Calculations on the gas-phase dissociation Nb(O)H3⁺ (rearranged) → NbH3 + O⁺ with ωB97M-V//ωB97X-D3(BJ) (remark: not checked against measurements; a structure keeps a stray imaginary mode) yield a fragmentation energy at 0 K of 13.24 eV.

Calculations on the breakup of free Ru(CO)$_{2}$⁺ into the CO⁺ fragment ion and its neutral partner Ru(CO) with ωB97M-V//ωB97X-D3(BJ) (remark: not checked against measurements; unsure, as CCSD(T) disagrees) yield a fragmentation energy at 0 K of 8.53 eV.

Calculations on the gas-phase dissociation SnF4(NHMe2)⁺ (in loosely held pieces) → SnF4 + HNMe2⁺ with ωB97M-V//ωB97X-D3(BJ) (remark: not checked against measurements) yield a fragmentation energy at 0 K of 0.36 eV.

With ωB97M-V//ωB97X-D3(BJ), we obtain for the gas-phase dissociation W(NtBu)(NMe2)2⁺ → W(NtBu)(NMe2)⁺ + NMe2 (remark: not checked against measurements; a ground state's spin is unsure; spin-contaminated) a fragmentation energy at 0 K of 4.49 eV.

Calculations on the gas-phase dissociation ZnEt(SH)⁻ → ZnEt⁻ + SH with ωB97M-V//ωB97X-D3(BJ) (remark: not checked against measurements) yield a fragmentation energy at 0 K of 2.96 eV.

Calculations on the gas-phase dissociation InMeI2⁻ → InMeI + I⁻ with ωB97M-V//ωB97X-D3(BJ) (remark: not checked against measurements) yield a fragmentation energy at 0 K of 1.61 eV.

With ωB97M-V//ωB97X-D3(BJ), we obtain for the gas-phase dissociation WOF4(OMe2)⁺ (in loosely held pieces) → WOF4⁺ + Me2O (remark: not checked against measurements) a fragmentation energy at 0 K of 3.36 eV.

With ωB97M-V//ωB97X-D3(BJ), we obtain for O loss from FeO(OH)⁺ to give Fe(OH)⁺ in the gas phase (remark: not checked against measurements; unsure, as CCSD(T) disagrees; the double hybrid and the other functionals disagree) a fragmentation energy at 0 K of 2.03 eV.